| compound | symmetry | system | theory | remark | result |
|---|---|---|---|---|---|
| CuAlTeSe | I2<sub>1</sub>2<sub>1</sub>2<sub>1</sub> | for T = 300 K | r2SCAN | - | frequency below which heat is carried in 100 nm grains (50%) 43 cm-1; frequency below which heat is carried in 100 nm grains (90%) 93 cm-1 |
| HfNbO₄ | I4₁md | - | PBEsol+U | - | highest polar longitudinal frequency 756 cm-1 |
| TlEuMo₂O₈ | P4/nnc | - | r2SCAN | - | rms displacement along one axis at 298 K (Tl) 0.174 Å; rms displacement along one axis at 298 K (Eu) 0.080 Å; rms displacement along one axis at 298 K (Mo) 0.085 Å; rms displacement along one axis at 298 K (O) 0.115 Å |
| GdPS | Pnma | at 600 K | r2SCAN | - | median free path (heat carriers) 17 nm; median speed (heat carriers) 2.5 km/s; median lifetime (heat carriers) 6.7 ps |
| RbMnBr3 | P63cm | - | r2SCAN+U+rVV10 | - | mean phonon frequency (Rb) 52 cm-1; mean phonon frequency (Mn) 145 cm-1; mean phonon frequency (Br) 96 cm-1 |
| α-SrGe(PO<sub>4</sub>)<sub>2</sub> | - | - | r2SCAN | - | strongest infrared line 955 cm-1; strongest infrared line's intensity 2141 km/mol; total infrared intensity 8762 km/mol; highest polar longitudinal frequency 1230 cm-1 |
| λ-MnO<sub>2</sub> | - | for T = 300 K | r2SCAN+U | - | median free path (heat carriers) 110 nm; median speed (heat carriers) 3.7 km/s; median lifetime (heat carriers) 28 ps |
| L12 ScPt<sub>3</sub> | Pm-3m | - | PBEsol + spin-orbit coupling | - | plasma energy 4.6 eV; root mean square Fermi speed 0.41 ×10⁶ m/s; coupling weighted logarithmic mean phonon energy 14 meV; coupling weighted root mean square phonon energy 15 meV; lambda times mean square phonon energy 71 meV²; phonon energy below which half of lambda lies 14 meV |
| WO3 | P212121 | holes | r2SCAN + spin-orbit coupling | - | Seebeck coefficient at 300 K (doping 1e+18 per cm³) 710 μV/K; Seebeck coefficient at 300 K (doping 1e+19 per cm³) 512 μV/K; Seebeck coefficient at 300 K (doping 1e+20 per cm³) 315 μV/K; Seebeck coefficient at 300 K (doping 1e+21 per cm³) 132 μV/K |
| LaB2O4Cl | P-1 | at 300 K | r2SCAN | - | frequency below which heat is carried in 100 nm grains (50%) 187 cm-1; frequency below which heat is carried in 100 nm grains (90%) 790 cm-1 |
| MgP4 | P21/c | - | r2SCAN + spin-orbit coupling | The undoped crystal's own electrons and holes change the coefficient by 10 μV/K or more up to 10¹⁹ per cm³ at 900 K, and the second set's often at heavier doping and lower temperature too. Those values hang on the gap, and on giving electrons and holes the same relaxation time. r2SCAN usually makes a gap too narrow. HSE06 gives these bands a gap of 1.20 eV | undoped conductivity over relaxation time (best conducting, 600 K) 0.0042 ×10¹⁸ per Ω m s; undoped conductivity over relaxation time (best conducting, 900 K) 0.11 ×10¹⁸ per Ω m s; undoped conductivity over relaxation time (second, 600 K) 0.0035 ×10¹⁸ per Ω m s; undoped conductivity over relaxation time (second, 900 K) 0.080 ×10¹⁸ per Ω m s; undoped conductivity over relaxation time (third, 600 K) 0.0021 ×10¹⁸ per Ω m s; undoped conductivity over relaxation time (third, 900 K) 0.054 ×10¹⁸ per Ω m s |
| KZn₄Sb₃O₁₂ | R3 | - | r2SCAN | - | highest polar longitudinal frequency 722 cm-1 |